4H-SiC in P63mc, Ca on Si's site, on the quasi-cubic site of Si, net spin 2 μB at charge 0 and 1 μB at charge -1
functional: DFT (r2SCAN)
remark: the spin is unsure; such energies were too low in their lab check
vertical emission energy if radiative (electron capture at charge 0): 1.55 eV
vertical photoionization energy (electron release from charge -1): 2.10 eV
vertical emission energy if radiative (hole capture at charge -1): 0.51 eV
vertical photoionization energy (hole release from charge 0): 1.06 eV

sapphire (alumina), interstitial C atom (C_i), total magnetic moment 0 μB for q = 0 and 1 μB for q = -1
functional: HISS
remark: a lower electronic state was found; such values missed their lab check
vertical emission energy if radiative (electron capture at charge 0): 2.08 eV
vertical photoionization energy (electron release from charge -1): 5.76 eV
vertical emission energy if radiative (hole capture at charge -1): 3.68 eV
vertical photoionization energy (hole release from charge 0): 7.36 eV

α-quartz SiO2 in P3221, P on Si's site next to a vacancy of O, net spin 1 μB at charge +2 and 0 μB at charge +1, in a metastable form at charge +1
functional: DD-r2SCAN
remark: such values missed their lab check
vertical emission energy if radiative (electron capture at charge +2): 4.82 eV
vertical photoionization energy (electron release from charge +1): 8.80 eV
vertical emission energy if radiative (hole capture at charge +1): 1.78 eV
vertical photoionization energy (hole release from charge +2): 5.76 eV

monoclinic zirconia in P2_1/c, No. 14, Ca-for-Zr substitution (Ca_Zr), total magnetic moment 1 μB for q = -1 and 0 μB for q = -2
functional: DFT (r2SCAN)
remark: one charge is never the lowest (negative U); such energies were too low in their lab check
vertical emission energy if radiative (electron capture at charge -1): 3.00 eV

β-Si3N4 in P63/m, interstitial N, net spin 1 μB at charge 0 and 0 μB at charge -1, in a metastable form at charge -1
functional: HISS
remark: such values missed their lab check
vertical emission energy if radiative (electron capture at charge 0): 2.20 eV
vertical photoionization energy (electron release from charge -1): 4.30 eV
vertical emission energy if radiative (hole capture at charge -1): 2.32 eV
vertical photoionization energy (hole release from charge 0): 4.43 eV

bixbyite indium oxide, Al-for-In substitution (Al_In), In site, CN = 6 (O), d_avg = 2.19 Å, M = 1 μB (q = +1), 0 μB (q = 0), metastable at q = 0
functional: HISS
remark: such values missed their lab check
vertical emission energy if radiative (electron capture at charge +1): 0.91 eV

diamond cubic silicon, Cl-vacancy pair (Cl_i–V_Si), total magnetic moment 0 μB for q = +1 and 1 μB for q = 0
functional: hybrid DFT (HSE06)
remark: may be a broken-symmetry spin state; such energies were too low in their lab check
vertical emission energy if radiative (electron capture at charge +1): 0.29 eV
vertical photoionization energy (electron release from charge 0): 0.55 eV
vertical emission energy if radiative (hole capture at charge 0): 0.59 eV
vertical photoionization energy (hole release from charge +1): 0.85 eV

m-hafnium oxide, Se-for-O substitution (Se_O), 3-fold Hf-coordinated O site, mean distance 2.08 Å, total magnetic moment 0 μB for q = +2 and 1 μB for q = +1
functional: HISS
remark: it has rearranged away from the named sites; one charge is never the lowest (negative U); the host also self-traps holes; such values missed their lab check
vertical emission energy if radiative (hole capture at charge +1): 0.92 eV
vertical photoionization energy (hole release from charge +2): 5.36 eV

wurtzite gallium nitride in P6_3mc, No. 186, Ge-for-N substitution (Ge_N), total magnetic moment 2 μB for q = +3 and 3 μB for q = +2
functional: hybrid DFT (HSE06)
remark: one charge is never the lowest (negative U); the same atoms are lower as another defect; the spin is unsure; a lower electronic state was found; such energies were too low in their lab check
vertical emission energy if radiative (electron capture at charge +3): 0.57 eV
vertical photoionization energy (hole release from charge +3): 2.64 eV

wurtzite zinc oxide, Rh-for-Zn substitution (Rh_Zn), total magnetic moment 1 μB for q = +2 and 2 μB for q = +1
functional: HISS
remark: such values missed their lab check
vertical emission energy if radiative (electron capture at charge +2): 1.33 eV
vertical photoionization energy (hole release from charge +2): 2.13 eV

2H-aluminum nitride, C-for-N substitution (C_N), total magnetic moment 0 μB for q = +3 and 1 μB for q = +2
functional: hybrid DFT (HSE06)
remark: one charge is never the lowest (negative U); the spin is unsure; such energies were too low in their lab check
vertical emission energy if radiative (electron capture at charge +3): 3.71 eV
vertical photoionization energy (hole release from charge +3): 1.89 eV

zinc-blende SiGe in F-43m, interstitial vanadium (V, which isn't a vacancy), an ordered alloy, net spin 3 μB at charge +2 and 4 μB at charge +1
functional: hybrid DFT (HSE06)
remark: such energies were too low in their lab check
vertical emission energy if radiative (electron capture at charge +2): 0.67 eV
vertical photoionization energy (electron release from charge +1): 0.70 eV
vertical emission energy if radiative (hole capture at charge +1): 0.39 eV
vertical photoionization energy (hole release from charge +2): 0.42 eV

InGaZnO4 in P2/m, vacancy of In next to a vacancy of O, with its cations ordered, on the In site with 6 O neighbours at a mean 2.19 Å and the O site with 3 In + 1 Zn neighbours at a mean 2.12 Å, net spin 1 μB at charge +2 and 2 μB at charge +1, in a metastable form at charge +2
functional: hybrid DFT (HSE06)
remark: may be a broken-symmetry spin state; one charge is never the lowest (negative U); one charge would lose its carrier to a band; such energies were too low in their lab check
vertical emission energy if radiative (electron capture at charge +2): 2.05 eV
vertical photoionization energy (hole release from charge +2): 0.97 eV

diamond-cubic Ge in Fd-3m, Au on Ge's site, net spin 0 μB at charge +1 and 1 μB at charge 0
functional: HISS
remark: the spin is unsure; such values missed their lab check
vertical emission energy if radiative (electron capture at charge +1): 0.86 eV
vertical photoionization energy (electron release from charge 0): 1.00 eV
vertical emission energy if radiative (hole capture at charge 0): 0.06 eV
vertical photoionization energy (hole release from charge +1): 0.20 eV

HfZrO4 in Pc, W on Hf's site, net spin 2 μB at charge -2 and 1 μB at charge -3
functional: DFT (r2SCAN)
remark: one charge is never the lowest (negative U); the host also self-traps holes; such energies were too low in their lab check
vertical emission energy if radiative (hole capture at charge -3): 2.99 eV